DFT results

AlGaSe3 in Cc | r2SCAN | crystal density 4.366 g/cc | mean nearest-neighbour distance 2.370 angstrom | lattice constant a 11.81 angstrom | lattice constant b 6.778 angstrom | c-axis lattice parameter 7.389 angstrom | conventional-cell β 120.9 °
Zr2WIn in P4/mmm | r2SCAN | in-plane ρ_0 × λ (⊥ c) 13.84 10⁻¹⁶ Ω m² | ρ × λ parallel to the c axis 21.86 10⁻¹⁶ Ω m²
ordered CdS0.5Se0.5 in R3m, +3% biaxial strain in the (0001) plane, other dimensions held | HSE06 | computed band gap 1.55 eV
AgPd3Ta2 in P4mm | BEEF-vdW | formation energy per atom -0.16 eV/atom